Calculated properties

[LDA] ordered Ba0.5Ca0.5As (P-6m2), uniaxial [1-100] strain of -2%: energy relative to the unstrained cell = 2.096 meV/atom, uniaxial stress, positive in tension = -1.120 GPa
[PBEsol] MgCuGaSe3 (Cm): elastic Debye temperature = 251.0 K
[vdW-DF2] TiMoSi2C4 (P3m1): elastic constant C33 = 322.9 GPa, elastic constant C44 = 65.30 GPa, Poisson's ratio (Hill average) = 0.281, longitudinal speed of sound in a polycrystal = 8.291 km/s, transverse speed of sound in a polycrystal = 4.578 km/s, elastic Debye temperature = 656.5 K
[r²SCAN] TaVCN (P-3m1): density of states within about 0.2 eV of the Fermi level = 0.653 states/eV per atom